Within GAM, BaO2 [Cmcm] (-2.4% uniaxial strain along [010]) is found to have a strain energy of 0.422 meV per atom and an axial stress under uniaxial loading (tensile positive) of -0.120 GPa.
Ga5P2As2Sb [R3m] (+0.5% biaxial strain in the (10-10) plane) was studied in r2SCAN meta-GGA (remark: doubtful: the gap is so narrow that the bands may be crossed or inverted), where its computed bandgap energy equals 0.06 eV.
Within HSE06+D3, cinnabar (HgS) [P3221] is found to have a computed bandgap energy of 2.58 eV. Experimentally, it has a band gap of 2.0 eV (α (cinnabar, hexagonal)).
Within DFT (PBEsol), MoRu [Pm-3m] is found to have a volume per atom of 14.6 Å³ per atom.
Zr2MoCu [P4/mmm] was studied in DFT (PBEsol), where its elastic-constant Debye temperature T$_D$ equals 300.6 K.
Within DFT-LDA, rhombohedral Ta-Nb-Co-Ag compound TaNbCo$_3$Ag [R3m, No. 160] is found to have a density of states N(E) averaged over approximately E$_F$ ± 0.2 eV of 1.146 states/eV per atom.
Within DFT (PBEsol), Ca2N2F [C2/c] (+2% biaxial strain in the (001) plane, other dimensions held) (remark: without LO-TO splitting) is found to have a maximum zone-center phonon frequency (no LO-TO splitting) of 1248 cm-1.
Within DFT (PBEsol), Ga2Al5As5P2 [R3m] is found to have a computed bandgap energy of 1.25 eV.
orthorhombic W-Pt-Ir compound W$_2$PtIr [Amm2, No. 38] (in the W$_2$PtAg lattice) was studied in vdW-DF3-opt2, where its density of states N(E) averaged over approximately E$_F$ ± 0.2 eV equals 0.789 states/eV per atom.
Within DFT (PBEsol), tetragonal Li$_2$CdPbO$_4$ (lithium cadmium lead oxide) [I$\bar{4}$2m, No. 121] is found to have a bulk modulus K of 59 GPa.
Within DFT (PBEsol), EuCuCoP2 [I-4m2] is found to have a formation energy of -0.84 eV per atom.
orthorhombic Pt$_5$PdSi$_3$ (platinum palladium silicide) [Amm2, No. 38] was studied in MS-B86bl, where its density of states N(E) averaged over approximately E$_F$ ± 0.2 eV equals 0.213 states/eV per atom.
tetragonal Ti-Mn-Fe compound Ti$_3$MnFe$_2$ [P4/mmm, No. 123] (at p = 8 GPa) was studied in PET-OMat-S (machine-learned potential), where its volume per atom equals 12.5 Å³ per atom.
VTl2F4 [I4/mmm] was studied in HSE06 hybrid DFT, where its formation energy equals -2.41 eV per atom.
tetragonal Hf-Cu-Ga compound HfCuGa$_5$ [P4/mmm, No. 123] was studied in PET-OMat-S (machine-learned potential), where its elastic stiffness constant C$_{44}$ equals 32.76 GPa, its isotropic Poisson ratio (VRH) equals 0.349, its longitudinal wave speed c$_L$ in a polycrystal equals 3.870 km/s, its isotropic aggregate V$_S$ equals 1.864 km/s and its elastic-constant Debye temperature T$_D$ equals 242.0 K.
InAl3Ga2N6 [Cm] (+1.5% biaxial strain in the (001) plane) was studied in r2SCAN meta-GGA, where its lattice parameter along the a axis equals 5.633 Å, its b equals 9.744 Å, its unit-cell edge length c equals 5.120 Å, its density equals 4.955 g/cc, its mean NN distance equals 1.929 Å and its shortest center-to-vertex distance in the In coordination polyhedron equals 2.158 Å.
orthorhombic Sc$_4$As$_3$Se [Cmmm, No. 65] was studied in r²SCAN+SOC, where its volume per atom equals 20.5 Å³ per atom.
trigonal Mo$_2$SnS$_6$ (molybdenum tin sulfide) [P$\bar{3}$m1, No. 164] (in the Hf$_2$SnS$_6$ lattice) was studied in LAK, where its density of states N(E) averaged over approximately E$_F$ ± 0.2 eV equals 0.450 states/eV per atom, its spin polarization near E$_F$ equals 100 % and its maximum site-projected spin moment equals 1.960 μB.
cubic Ba$_2$TiSnSe$_6$ (barium titanium tin selenide) [Fm$\bar{3}$m, No. 225] was studied in HSE06 hybrid DFT, where its longitudinal wave speed c$_L$ in a polycrystal equals 4.019 km/s, its isotropic aggregate V$_S$ equals 2.108 km/s and its elastic-constant Debye temperature T$_D$ equals 232.2 K.
Cu2CoSiSe4 [Fmm2] was studied in OFR2, where its net magnetization equals 0.00 μ_B/atom.
Within r2SCAN meta-GGA, tetragonal Cd-Nb-Pd compound CdNbPd$_2$ [P4/mmm, No. 123] (remark: without LO-TO splitting) is found to have a maximum zone-center phonon frequency (no LO-TO splitting) of 217 cm-1.
Within HSE06 hybrid DFT, orthorhombic MgSn$_2$S$_3$ (magnesium tin sulfide) [Immm, No. 71] is found to have a density of 4.410 g/cc, a mean NN distance of 2.709 Å, a lattice parameter along the a axis of 3.915 Å, a b of 5.693 Å, a unit-cell edge length c of 12.09 Å and an average nearest-neighbor distance at the 6-coordinate Sn site of 2.892 Å.
Within HSE06 hybrid DFT, α-WSnO$_4$ (+1.5% equibiaxial strain in (001), other strain components zero) is found to have a mean NN distance of 1.883 Å, a shortest center-to-vertex distance in the Sn coordination polyhedron of 2.193 Å and a largest Sn–ligand distance in the first coordination shell of 2.399 Å.
hexagonal BaHOI [P6$_3$mc, No. 186] was studied in SG4 (remark: without LO-TO splitting), where its maximum zone-center phonon frequency (no LO-TO splitting) equals 3624 cm-1.